Calculated properties

Formula	Space group	System	Theory	Result	expt.
α-cristobalite SiO2	P41212	under biaxial strain of -1% in the (110) plane	HSE06+BSE	binding energy of the lowest direct exciton 1.306 eV; refractive index at 589 nm with excitons 1.554	unstrained SiO2 (α-cristobalite, P41212): refractive index = 1.486; unstrained SiO2 (α-quartz, P3121): exciton binding energy = 0.6 eV (single crystal, approximate, absorption edge minus first exciton peak)
CsAuO2	C2/m	-	HSE06+BSE	binding energy of the lowest direct exciton 1.738 eV	-